Simulation summary

At the PBEsol level, Ge2Bi2Se2Te3 in Cm shows a mean distance from the Bi site to its 6 nearest neighbours of 3.035 Å.